First-principles data

Compound  Space group  Method  Volume [Å³/atom]
calcium lanthanum tin oxide (CaLa2SnO6)  No. 148  r2SCAN  14.5
mercury zinc nickel selenide (Hg8Zn3NiSe12)  No. 1  r²SCAN+rVV10  26.3
Sr3(BO3)As  P63/mmc  r2SCAN  19.6
indium aluminum arsenide (In3AlAs4)  No. 215  r²SCAN+rVV10  26.6
Ag16HgCd7Si8S32  Cm  r²SCANh  22.2
TbPd5Sn intermetallic  No. 123  r2SCAN  18.0
YIr2In7 intermetallic  No. 139  r²SCAN+rVV10  22.3
CdZn3Se4  I-42m  r2SCAN  24.1
Ta2Nb5Mo4 intermetallic  No. 12  r2SCAN  17.0
magnesium zinc selenide (MgZn3Se4)  No. 215  r2SCAN  23.6
Mg15Hf48GeN16  No. 42  PBEsol  17.3
TiGeO4  No. 65  r²SCANh  9.8
yttrium zinc sulfide (Y2ZnS4)  No. 227  r²SCANh  23.6
YCoBN  P4/nmm  r2SCAN  11.2
cadmium niobium nitride (CdNb15N16)  No. 42  r2SCAN  10.8
In2SnS  I-42d  HSEsol  29.9